| Formula | Space group | Theory | Result |
|---|---|---|---|
| PdCu3Au3 | R-3 | DFT-r2SCAN | Cu–Au nearest-neighbor distance 2.61 Å; Pd–Cu nearest-neighbor distance 2.62 Å |
| Mg4Pd2CuAg | R-3m | DFT-r2SCAN | L* 84; a* (CIELAB colour) 15; CIELAB b* 1; chroma C* 15 |
| Nb6WIn | Pm-3 | DFT-r2SCAN | K_0 186 GPa |
| Li3Sc3GeS8 | R-3m | DFT-r2SCAN | mean Li Bader volume 3.7 Å3; mean Sc Bader volume 10.0 Å3; mean Ge Bader volume 10.9 Å3; mean S Bader volume 28.7 Å3 |
| Rb2ZrAs2 | Ibam | r2SCAN+rVV10 | calculated band gap 0.92 eV |
| Zr5Fe4Co | P4/mmm | DFT-r2SCAN | free-carrier plasma frequency 3.27 eV; root-mean-square Fermi velocity 3.65 ×10⁵ m/s; ρ_0 × λ 18.1 ×10⁻¹⁶ Ω m²; min. plasma freq. 2.89 eV; maximum plasma energy ħω_p 3.45 eV; ρ_0λ along the best axis 16.0 ×10⁻¹⁶ Ω m² |
| CaCF | C2/m | r2SCAN + spin-orbit coupling | hole-band spin splitting 0.00 meV; linear-in-k valence-band spin-splitting parameter 0.00 eV Å; SOC-induced conduction-band spin splitting 0.00 meV; conduction-band spin-splitting coefficient α 0.00 eV Å |
| AgHg2InTe4 | I-42m | r2SCAN+rVV10 | Ag 4d orbital occupancy per atom 9.9; occupied Ag 4d band centre relative to the VBM -3.88 eV; Hg 5d orbital occupancy per atom 10; occupied Hg 5d band centre relative to the VBM -7.06 eV; In 5s orbital occupancy per atom 1.1; occupied In 5s band centre relative to the VBM -6.34 eV |
| CaPaTaS6 | P-31c | r2SCAN+rVV10 | V/N 24.6 Å3/atom |
| Sr6Te3SeS2 | C2/m | r2SCAN+rVV10 | S 3p orbital occupancy per atom 5.4; occupied S 3p band centre relative to the VBM -2.00 eV |
| BiIn2TaO8 | Cmmm | DFT-r2SCAN | enthalpy of formation -1.92 eV per atom |
| V2OF7 | Pc | r2SCAN+U+rVV10 | width of the fully spin-polarized energy window below the VBM 2.14 eV; spin splitting between the conduction band edges 0.19 eV |